Computed values

formula; system; theory; remark; result
hydrogen interstitial close to the amorphous HfO2/amorphous SiO2 interface; d = 3.4 Å from interface 1 into a-SiO2, bonding: 1 O (q = +1), 1 Si (q = -1); HSE; "one site in one model; this method missed its lab check"; "transition level above valence band of amorphous HfO2 (+1/-1) 3.68 eV; transition level below conduction band of amorphous HfO2 (+1/-1) 1.88 eV; transition level above valence band of amorphous SiO2 (+1/-1) 4.47 eV; transition level below conduction band of amorphous SiO2 (+1/-1) 3.01 eV"
oxygen interstitial close to the amorphous HfO2/amorphous Al2O3 interface; d = 0.1 Å from interface 2 (a-Al2O3 side), Al_1Hf_2O_1 neighbour shell at q = 0, Al_1Hf_2 at q = -2; TASK; "one site in one model; not converged with the cell's size; the same calculation in HSE06 missed its lab check"; transition level above valence band of amorphous HfO2 (0/-2) 0.91 eV